DFT results

Task: estimate the optB86b-vdW result for Na2MgSbBr (P4/nmm).
Answer: mean atomic volume 27.6 Å³ per atom

Task: estimate the r2SCAN result for ZnBe15Se16 (C2/m).
Answer: density ρ 4.69 g/cm3, decomposition energy (negative if stable) 536 meV per atom and cohesive energy 3.49 eV atom⁻¹

Q: What does PBEsol give for KBaBiZrO6 (F-43m)?
A: The shear modulus is 89 GPa and the Young's modulus E is 221 GPa.

Task: estimate the HSE06 result for Be5Si3P6Te2 (I-43m).
Answer: computed minimum direct band gap 1.71 eV, computed band gap with SOC 1.56 eV, density ρ 3.33 g/cm3 and decomposition energy (negative if stable) 30 meV per atom

Task: estimate the r2SCAN result for a (100)-oriented surface of La4Pt6O19 (Pn-3).
Answer: surface energy γ 1.16 J m⁻²

Task: estimate the r2SCAN result for ZnUO4 (Imma).
Answer: density ρ 8.21 g/cm3, decomposition energy (negative if stable) -9 meV per atom and cohesive energy 5.76 eV atom⁻¹

Q: What does r2SCAN give for Mg8Hg4Ti8O11 (P-3m1)?
A: The mean atomic volume is 12.3 Å³ per atom.

Q: What does PET-MAD, on structures that it relaxed and DFT didn't give for the (01-12) surface of Sc3TiTa4C8 (R-3m) (remark: on the ScTaC2 side of (01−12), next to C)?
A: The H2 dissociation final-state energy E_FS (adjacent fragments, ML potential energies and geometries) is -1.51 eV.